DFT results

crystal; space group; system; method; remark; result
alpha-Al2O3; R-3c; Cl on O's site next to a vacancy of Al, charge -1, spin 1/2, about C1 symmetry, nucleus: Cl with 3 Al at 2.18 to 2.37 Å, part of the defect, 2.63 Å from the atom with the most spin; PBEsol on HSE06 geometries; -; "quadrupole coupling eQVzz/h of ³⁵Cl 16.5 MHz; net spin on the atom (in its Voronoi cell) 0.093 electrons"
4H-SiC; P6₃mc, No. 186; C-site Cl neighboring a Si-site vacancy (Cl_C–V_Si), 4H polytype, charge 0, spin 1/2, on the hexagonal site of C and the quasi-cubic site of Si, about C1 symmetry, nucleus: Cl with 3 Si at 2.26 to 2.28 Å, part of the defect, 3.02 Å from the atom with the most spin; DD-PBE0 on HSE06 geometries; -; "quadrupole coupling eQVzz/h of ³⁵Cl 16.5 MHz; net spin on the atom (in its Voronoi cell) 0.012 electrons"
GaAs; -; As-site Cl (Cl_As), charge +1, spin 1/2, about C3v symmetry, nucleus: Cl with 3 Ga at 2.58 to 2.60 Å, part of the defect, 3.04 Å from the atom with the most spin; HSE06; this charge is never the stable one; "quadrupole coupling eQVzz/h of ³⁵Cl 23.1 MHz; field-gradient asymmetry η 0.00; net spin on the atom (in its Voronoi cell) 0.077 electrons; net s spin on the atom (in its PAW sphere) 0.014 electrons; net p spin on the atom (in its PAW sphere) 0.026 electrons; net d spin on the atom (in its PAW sphere) 0.002 electrons"